Q: What does r2SCAN meta-GGA give for an O atom (bonded to 2 In, 1 Ga and 1 Zn; 2.71 Å from the defect) at an O vacancy holding two H (charge 0; as two H on metals; the missing O was bonded to 2 In and 1 Zn; nearest metals In at 2.1 Å, In at 2.1 Å, Zn at 2.2 Å, In at 3.2 Å and Zn at 3.2 Å) in amorphous In-Ga-Zn oxide (In:Ga:Zn = 5:1:3) (remark: such values missed their lab check; a learned potential made the glass; the sign means little, as η is near 1)?
A: The NQCC C_Q for ¹⁷O is -1.86 MHz and the electric-field-gradient (EFG) asymmetry η is 0.92.

Q: What does r2SCAN ΔSCF give for an In atom (neighbours O at 2.12, 2.15, 2.17 and 2.26 Å; H at 1.85 Å; nearest metal Zn at 3.14 Å; 1.85 Å from the defect) at an O vacancy holding two H (charge 0; as two H on metals; the missing O was bonded to 1 In, 1 Ga and 1 Zn; nearest metals Zn at 1.9 Å, Ga at 1.9 Å, In at 2.3 Å, Zn at 3.4 Å and Zn at 3.5 Å) in a-InGaZnO (In:Ga:Zn = 5:1:6) (remark: not checked against measurements; a learned potential made the glass)?
A: The In 3d core-level binding energy shift relative to the In average in the defect-free film is 0.11 eV.

Q: What does r2SCAN on r2SCAN+rVV10 geometries give for a surface Ru atom (bonded to H, 6 Al and 4 Ru, and to C and Pt of the adsorbate; 0.2 Å above the adsorbate-free surface's top heavy atom) beside intact adsorbed Pt(MeCp)Me3 on clean RuAl(110) (adsorbate coverage of 1.00 per nm²) (remark: partly dissociated, with a bond stretched by over 18%; at best metastable, as a reacted form is lower)?
A: The atoms-in-molecules (AIM) charge on Ru in the ground state is -1.35 e and the final-state partial charge on Ru from Bader analysis, including the charge of the core hole is -1.26 e.

Task: estimate the r2SCAN + Boltzmann transport with a constant mean free path result for HfRuGe [P-62m] (r2SCAN structure) (remark: this method missed its lab check; a component's sign depends on the scattering that is assumed; so anisotropic that a polycrystal's value can lie far from the mean).
Answer: ordinary Hall effect (OHE) coefficient in a weak a-axis magnetic field at 295 K (negative for electrons) -2.50 ×10⁻¹⁰ m³/C, initial slope dρ_H/dB of the ordinary Hall resistivity at 295 K for B ∥ c (negative if electron-like) -21.6 ×10⁻¹⁰ m³/C and low-field ordinary Hall constant at 295 K, averaged over field directions (positive if hole-like) -8.88 ×10⁻¹⁰ m³/C

Task: estimate the HSE06 hybrid DFT result for the complex formed by a N-on-O substitution and a Cu-on-Zn substitution in B4 ZnO (charge +2, spin 1, about Cs symmetry, nucleus: Cu with 2 O at 1.85 Å and 1 N at 1.87 Å, part of the defect, 1.87 Å from the atom with the most spin) (remark: transition-metal guests' couplings missed their lab check; much of the isotropic part may be the PAW potential's error; the orbital term is left out, and may be large).
Answer: A_iso(⁶³Cu) -247 MHz

Q: What does HSE06 + Boltzmann transport with a constant relaxation time give for orthorhombic Y3Tl5 intermetallic [Cmcm] (at the r2SCAN equilibrium geometry, lattice constants ordered b < a < c) (remark: the same calculation in r2SCAN missed its lab check on Hall coefficients for a constant mean free path; a component's sign depends on the scattering that is assumed)?
A: The ordinary Hall effect (OHE) coefficient in a weak a-axis magnetic field at 295 K (negative for electrons) is -0.420 ×10⁻¹⁰ m³/C, the low-field ordinary Hall constant at 295 K for a field applied along the b direction (positive if hole-like) is -7.18 ×10⁻¹⁰ m³/C, the initial slope dρ_H/dB of the ordinary Hall resistivity at 295 K for B ∥ c (negative if electron-like) is -7.54 ×10⁻¹⁰ m³/C and the low-field ordinary Hall constant at 295 K, averaged over field directions (positive if hole-like) is -5.04 ×10⁻¹⁰ m³/C.

Q: What does transition-state theory on r2SCAN+rVV10 give for the reaction C5H9O2* + H* → tBuCOOH at a full inhibitor layer of pivalic acid (bound by tBuCOOH + NH2* → C5H9O2* + NH3; 3.4 per nm²) on amorphous Si3N4 with 4.3×10¹⁴ cm⁻² NH2 and 4.3×10¹⁴ cm⁻² NH (1.16 nm² supercell) (remark: this method missed its lab check on layers' densities and losses; a higher saddle may lie on the way; its edge-sharing tetrahedra may be unusually reactive; one patch of a glass that a learned potential made; the loss may only thin the layer; the slab has a lower form)?
A: The log10(r_net / s⁻¹) per site at 150 °C, competing reactions neglected is -26.4, the log10(r_net / s⁻¹) per site at 250 °C, competing reactions neglected is -17.7, the log10(r_net / s⁻¹) per site at 350 °C, competing reactions neglected is -12.0 and the log10(r_net / s⁻¹) per site at 450 °C, competing reactions neglected is -8.3.

Q: What does rev-vdW-DF2 on r2SCAN+rVV10 geometries give for one H2O molecule in amorphous Ga2O3 (at one cell's lowest site, centred 2.59 Å from the nearest atom of the undisturbed glass, closest contact H to O 1.43 Å) (remark: not checked against measurements; a learned potential made the glass; bonds of the glass change; for the intact gas, which may also react with the glass)?
A: The binding energy of the dissolved species in the host (free gas as zero, negative if bound) is -0.81 eV.